Computed values

monoclinic SrSc2Te4 [P2/m, No. 10] | HSE06 | direction-averaged hole mass mh (harmonic mean) 0.278 m0
trigonal TePBr [P3m1, No. 156] | r2SCAN+D3(BJ) | direction-averaged hole mass mh (harmonic mean) 0.634 m0
rhombohedral SbAlSe3 [R3m, No. 160] | TASK | direction-averaged hole mass mh (harmonic mean) 0.591 m0
orthorhombic Lu2SSe2 [Immm, No. 71] | r²SCAN | direction-averaged hole mass mh (harmonic mean) 0.381 m0 | VRH shear modulus G 35.30 GPa | VRH Young's modulus 86.84 GPa | Poisson's ratio (Hill) 0.230 | longitudinal sound velocity vl (polycrystalline) 3.822 km s⁻¹